DFT results

1. Sn6SiO8 (F-43m), point defect Fe_Si, on 1 of 4 sublattice sites: r2SCAN+rVV10 (remark: doubtful) net spin moment of the cell 4 μB
2. CrInCs2Cl6 (Fm-3m): DFT (r2SCAN) (remark: not the ground state) magnetic moment 0.30 μB per atom
3. HgCd7S4Se4 (P1), neutral point defect v_Cd (site 3 of 7), 32-site supercell, all Δμ = 0 relative to the elemental phases: DFT (r2SCAN) formation energy 4.10 eV
4. Cu3GeO4, (010) film, about 11 Å thick (on the ordered crystal's own axes), with Se for the outermost O: hybrid DFT (HSE06) (remark: doubtful) work function 5.07 eV
5. AlGa4Sb5 (I-4): HISS calculated smallest direct gap 1.481 eV, hole mass (harmonic mean over directions) 0.130 m_e; vs experimental value: Al0.2Ga0.8Sb (alloy, F-43m): band gap 0.94 eV (300 K, cast ingot, p-type 8.6e17 to 2.8e18 cm-3, optical)
6. Mo3TaSe7Te (P1), point defect As_Se (site 1 of 7), on 1 of 14 sublattice sites: GAM (remark: doubtful: it includes the strain energy of another functional's geometry) substitution energy 1.30 eV
7. MgLiH3 (R-3): vdW-DF-cx electron effective mass 0.51 electron masses
8. UMn4P2 (P42/mnm): DFT-PBEsol bulk modulus 256 GPa
9. In8P3Sb5 (P4mm): DFT-PBEsol density of states within about 0.4 eV of the Fermi level 0.427 states/eV per atom
10. MoYN3(1 1 0) surface (P21/m), film 6.0 angstroms in thickness: DFT (r2SCAN) ionization energy 5.64 eV
11. Mo2Ta2Se7Te (Pm), neutral point defect Mo_Ta (next to 4 Se and 2 Te), 24-site supercell, all Δμ = 0 relative to the elemental phases: r2SCAN+D3(BJ) formation energy 0.34 eV
12. Ni3PdFe2Mn2(1 1 0) surface (P4/mmm), film 3.7 angstroms in thickness: DFT (r2SCAN) density of states within about 0.2 eV of the Fermi level 0.596 states/eV per atom, spin polarisation near the Fermi level -56.98 %, largest spin moment on one atom 4.074 μB